First-principles data

Task: estimate the vdW-DF2 result for δ-TaN.
Answer: lattice constant a 4.511 angstrom
When it is measured, a = 4.33 Å (cubic).

Q: What does BLYP give for H4B2O4 [P21/c, no. 14] (remark: it relaxed far from the starting structure)?
A: The ΔE_f is -1.41 eV per atom.
As measured, H4B2O4 (phase not stated) has a formation enthalpy of -1410 kJ/mol (single crystal, 298.15 K, solution reaction calorimetry).